With HSE06-D3(BJ)//r²SCAN+rVV10 with a CCSD(T) cluster correction, we obtain for the reaction BCl3(g) → BCl2* + Cl* (dissociative adsorption) at two bonded surface atoms (bare Si and bare Si) on otherwise H-saturated Si(110) (1.25 nm² cell) (remark: r2SCAN+rVV10 missed its lab check on barriers; a barrierless path may exist) a surface reaction barrier from the adsorbed reactant, E_act of 0.10 eV, a relative energy of the transition state (zero = separated reactants) of -0.31 eV, a reverse activation barrier Ea(rev) of 2.09 eV and an overall energy barrier (largest rise from any state to a later one) of 0.10 eV.